Computed values

transition-state theory on rev-vdW-DF2//r²SCAN+rVV10 gives the etch step (*O)2SiF2 + H2O(g) → (*O)SiF2(OH) + *OH (H2O breaking the Si-O back bond; once the site has reacted with 1 HF) on α-cristobalite SiO₂ (101) slab, NH₂ coverage 4.9 nm⁻² (supercell cross-section 1.63 nm²) (remark: r2SCAN+rVV10 missed its lab check on barriers; the surface is metastable, as it has a lower form) a log10 of the rate of crossing the barrier in s⁻¹ (from the gas at 1 Torr, per free site, 25 °C) of -11.6, a log10 of the rate of crossing the barrier in s⁻¹ (from the gas at 1 Torr, per free site, 250 °C) of -6.0, a log10 of the rate of crossing the barrier in s⁻¹ (from the gas at 1 Torr, per free site, 600 °C) of -2.9, a log10 of the rate constant of crossing the barrier in s⁻¹ (from the adsorbed state, 25 °C) of -8.3, a log10 of the rate constant of crossing the barrier in s⁻¹ (from the adsorbed state, 250 °C) of 0.0 and a log10 of the rate constant of crossing the barrier in s⁻¹ (from the adsorbed state, 600 °C) of 4.3.